Simulation summary

gamma-titanium aluminide
functional: DFT-PBEsol
volume per atom: 15.8 A^3/atom

MgZr2Mo in No. 123
functional: revTPSS
volume per atom: 20.2 A^3/atom